r²SCAN+D3(BJ) gives Si3C2Ge in Imm2 a density of states N(E) averaged over approximately E_F ± 0.4 eV of 0.120 states/eV per atom.
GGA-PBEsol gives Ta2GaC MAX phase in P63/mmc a cell parameter a of 3.096 Å and a lattice constant c of 13.50 Å. In the lab, it shows a = 3.1, c = 13.57 Å (MAX phase).